crystal & space group & method & bulk modulus [GPa] \\
\hline
ordered Rb$_2$S$_{0.5}$Se$_{0.5}$ & P4/mmm, #123 & PET-OMat-S+D3(BJ) (machine-learned potential) & 16 \\
Y$_3$NiZn$_2$ & P2/m, #10 & GGA-PBEsol & 75 \\